Computed values

hydroxylated α-cristobalite SiO2(101) (4.9 OH/nm², single silanols), etch step (*O)3SiBr + H2O(g) → (*O)2SiBr(OH) + *OH (H2O breaking the Si-O back bond), supercell cross-section 1.63 nm² by HSE06-D3(BJ)//r²SCAN+rVV10 with a CCSD(T) cluster correction (remark: not checked against measurements) → ΔE_ads prior to reaction (< 0 when bound) -0.60 eV, E_rxn (product minus isolated reactants) 1.12 eV
Ru(PF3) adsorbed on the Ru(0001) surface precovered with 5.9 × 10^14 CO/cm², cell cross-section 1.02 nm^2 by rev-vdW-DF2 (remark: this method missed its lab check on clean surfaces) → ΔE_form (ref. Ru(s), HF(g), PH3(g), H2(g)) -1.48 eV
vacancy-compensated Ca-doped Pca2₁ ZrO2, Ca on 3.12% of cation sites and vacancies on 1.56% of O sites, (111) thin film under -2% biaxial strain, one quasirandom Zr31CaO63 supercell by r²SCAN+rVV10 → effective number of nearest neighbors of Ca 6.0, mean bond length around Ca 2.286 Å, effective number of nearest neighbors of Zr 6.7, mean bond length around Zr 2.130 Å, effective number of nearest neighbors of O 3.4, mean bond length around O 2.131 Å
an isolated pair of neutral O and Mo atoms, lowest electronic state found, relative to the separate atoms by scalar-relativistic Hartree-Fock (remark: not checked against measurements) → energy relative to the separated atoms at R = 0.15 Å 11014.5 eV, energy relative to the separated atoms at R = 0.2 Å 6482.0 eV, energy relative to the separated atoms at R = 0.25 Å 4078.1 eV, energy relative to the separated atoms at R = 0.3 Å 2666.3 eV, energy relative to the separated atoms at R = 0.35 Å 1810.8 eV, energy relative to the separated atoms at R = 0.4 Å 1275.9 eV